Simulation summary

Q: What does HSE06 give for ordered Cd0.6Hg0.4Se0.6S0.4 in Cm?
A: The mean bond length at the Se site for 4-fold coordination is 2.660 Å and the mean bond length at the S site for 4-fold coordination is 2.571 Å.

Task: estimate the r²SCAN result for Cu2HgSnSe3S in Cm.
Answer: mean bond length at the Se site for 4-fold coordination 2.531 Å and mean bond length at the S site for 4-fold coordination 2.406 Å

Task: estimate the PBEsol result for TeSeO4 in C222_1.
Answer: mean bond length at the Se site for 4-fold coordination 1.883 Å

Q: What does r²SCAN give for AgHg2GaSeS3 in Cm?
A: The mean bond length at the Se site for 4-fold coordination is 2.603 Å and the mean bond length at the S site for 4-fold coordination is 2.501 Å.

Q: What does HSE06 give for ordered Mg0.5Cd0.5Te0.25Se0.75 in C2?
A: The mean bond length at the Se site for 4-fold coordination is 2.631 Å and the mean bond length at the Te site for 4-fold coordination is 2.788 Å.

Task: estimate the r²SCAN result for ordered ScZrSe0.5S2.5 in Pm.
Answer: mean bond length at the Se site for 4-fold coordination 2.712 Å and mean bond length at the S site for 4-fold coordination 2.598 Å

Task: estimate the r²SCAN result for Cu2ZnIn2Se2S3 in Cm.
Answer: mean bond length at the Se site for 4-fold coordination 2.486 Å and mean bond length at the S site for 4-fold coordination 2.405 Å

Task: estimate the r²SCAN result for Cd4Se2STe in Cm.
Answer: mean bond length at the Se site for 4-fold coordination 2.670 Å and mean bond length at the S site for 4-fold coordination 2.591 Å

Q: What does HSE06 give for Cd3Zn2Se5 in Cm?
A: The mean bond length at the Se site for 4-fold coordination is 2.585 Å.

Task: estimate the r²SCAN result for ordered Cu2CdSiTe3.5Se0.5 in P1.
Answer: mean bond length at the Se site for 4-fold coordination 2.503 Å

Task: estimate the HSE06 result for AgCuGa2TeSe3 in P1.
Answer: mean bond length at the Se site for 4-fold coordination 2.501 Å

Task: estimate the HSE06 result for Mg2Cd4Se5Te in Cm.
Answer: mean bond length at the Se site for 4-fold coordination 2.648 Å

Task: estimate the HSE06 result for ordered Cu2CdGeSe0.5S0.5Te3 in Cm.
Answer: mean bond length at the Se site for 4-fold coordination 2.494 Å and mean bond length at the S site for 4-fold coordination 2.389 Å

Q: What does HSE06 give for Mg4Cd6Se3STe6 in C2?
A: The mean bond length at the Se site for 4-fold coordination is 2.685 Å and the mean bond length at the S site for 4-fold coordination is 2.593 Å.

Task: estimate the HSE06 result for Cu4Zn2Ge2S4TeSe3 in P1.
Answer: mean bond length at the Se site for 4-fold coordination 2.447 Å

Q: What does r²SCAN give for Li2MgSnSe4 in Pc?
A: The mean bond length at the Se site for 4-fold coordination is 2.561 Å.

Task: estimate the HSE06 result for MgCd2Se3 in Cc.
Answer: mean bond length at the Se site for 4-fold coordination 2.632 Å

Q: What does r²SCAN give for V3Se4 in C2/m?
A: The mean bond length at the Se site for 4-fold coordination is 2.533 Å.

Task: estimate the HSE06 result for Zn2CdHgTeSe3 in Cm.
Answer: mean bond length at the Se site for 4-fold coordination 2.583 Å and mean bond length at the Te site for 4-fold coordination 2.719 Å

Task: estimate the HSE06 result for ordered Cu2ZnSiTe0.5Se3.5 in P1.
Answer: mean bond length at the Se site for 4-fold coordination 2.420 Å

Q: What does r²SCAN give for ordered FeAsTe0.5Se0.5 in P-1?
A: The mean bond length at the Se site for 4-fold coordination is 2.518 Å.

Q: What does HSE06 give for Cu4Mg2SiGeSe4S4 in Amm2?
A: The mean bond length at the Se site for 4-fold coordination is 2.445 Å.

Task: estimate the r²SCAN result for Sn2BiSbSe2S3 in Cm.
Answer: mean bond length at the Se site for 4-fold coordination 2.909 Å and mean bond length at the S site for 4-fold coordination 2.839 Å

Q: What does r²SCAN give for ordered Ag2HgSnSe3.5S0.5 in Pm?
A: The mean bond length at the Se site for 4-fold coordination is 2.642 Å and the mean bond length at the S site for 4-fold coordination is 2.527 Å.

Task: estimate the PBEsol result for ordered CuTe0.375Se0.125S0.5 in P1.
Answer: mean bond length at the Se site for 4-fold coordination 2.388 Å

Task: estimate the HSE06 result for ordered Zn0.2Cd0.8Se0.4Te0.6 in Cm.
Answer: mean bond length at the Se site for 4-fold coordination 2.632 Å

Q: What does r²SCAN+D3(BJ) give for ordered Ni5AsTe1.5Se0.5 in Amm2?
A: The mean bond length at the Se site for 4-fold coordination is 2.319 Å.

Task: estimate the HSE06 result for ordered Cd0.6Zn0.4Te0.6Se0.4 in Cm.
Answer: mean bond length at the Se site for 4-fold coordination 2.584 Å and mean bond length at the Te site for 4-fold coordination 2.775 Å

Q: What does HSE06 give for MgCd3Zn2Te2Se4 in Cm?
A: The mean bond length at the Se site for 4-fold coordination is 2.596 Å and the mean bond length at the Te site for 4-fold coordination is 2.763 Å.

Task: estimate the r²SCAN+D3(BJ) result for titanium triselenide in P2_1/m.
Answer: mean bond length at the Se site for 4-fold coordination 2.662 Å

Task: estimate the r²SCAN result for CdHg2Se3 in Cc.
Answer: mean bond length at the Se site for 4-fold coordination 2.674 Å